{"formula": "Hf-substituted perovskite BaTiO3 (4 Hf on Ti sites per 8 formula units)", "case": "one quasi-random cell, stress-free, space group Cc", "xc": "r²SCAN+rVV10", "remark": "not checked against measurements", "average Ba–ligand bond length [Å]": 2.890, "shortest bond distance involving barium [Å]": 2.810, "effective coordination number (ECoN) of Ba": 11.9, "maximum deviation of barium from its ideal crystallographic position [Å]": 0.09, "average Ti–ligand bond length [Å]": 1.949, "shortest bond distance involving titanium [Å]": 1.829}
{"formula": "Ba3Zr2O7 in the Ruddlesden-Popper structure", "case": "(001) epitaxial film at a biaxial misfit strain of 0%, I4/mmm phase", "xc": "r²SCAN+rVV10", "remark": "not checked against measurements; functionals give different space groups", "average Ba–ligand bond length [Å]": 2.897, "shortest bond distance involving barium [Å]": 2.626, "effective coordination number (ECoN) of Ba": 9.7, "maximum deviation of barium from its ideal crystallographic position [Å]": 0.06, "average Zr–ligand bond length [Å]": 2.099, "shortest bond distance involving zirconium [Å]": 2.093}
{"formula": "Ba-substituted perovskite SrTiO3 (3 Ba on Sr sites per 4 formula units)", "case": "lowest arrangement found, (001) film at -1% biaxial strain, space group Pm", "xc": "r²SCAN+rVV10", "remark": "not checked against measurements; functionals give different space groups; for one orientation of the dopants", "average Ba–ligand bond length [Å]": 2.812, "shortest bond distance involving barium [Å]": 2.750, "effective coordination number (ECoN) of Ba": 11.9, "maximum deviation of barium from its ideal crystallographic position [Å]": 0.09, "average Sr–ligand bond length [Å]": 2.777, "shortest bond distance involving strontium [Å]": 2.689}
{"formula": "rock-salt BaO", "case": "stress-free, space group Fm-3m", "xc": "r²SCAN+rVV10", "remark": "not checked against measurements", "average Ba–ligand bond length [Å]": 2.761, "shortest bond distance involving barium [Å]": 2.761, "effective coordination number (ECoN) of Ba": 6, "maximum deviation of barium from its ideal crystallographic position [Å]": 0.00, "maximum deviation of oxygen from its ideal crystallographic position [Å]": 0.00}
{"formula": "Ba-substituted rutile TiO2 (12-f.u. supercell, 1 Ba_Ti, 1 oxygen vacancy)", "case": "lowest-energy configuration found, zero stress, space group P1", "xc": "r²SCAN+rVV10", "remark": "not checked against measurements; the rutile cell is probably only metastable; the rutile cell is partly reconstructed; the rutile cell can't hold a distortion that may lower it", "average Ba–ligand bond length [Å]": 2.550, "shortest bond distance involving barium [Å]": 2.425, "effective coordination number (ECoN) of Ba": 6.2, "maximum deviation of barium from its ideal crystallographic position [Å]": 1.33, "average Ti–ligand bond length [Å]": 1.926, "shortest bond distance involving titanium [Å]": 1.700}
{"formula": "perovskite BaTiO3", "case": "(001) film at -3% biaxial strain, space group P4mm", "xc": "r²SCAN+rVV10", "remark": "not checked against measurements", "average Ba–ligand bond length [Å]": 2.810, "shortest bond distance involving barium [Å]": 2.755, "effective coordination number (ECoN) of Ba": 11.6, "maximum deviation of barium from its ideal crystallographic position [Å]": 0.15, "average Ti–ligand bond length [Å]": 1.923, "shortest bond distance involving titanium [Å]": 1.816}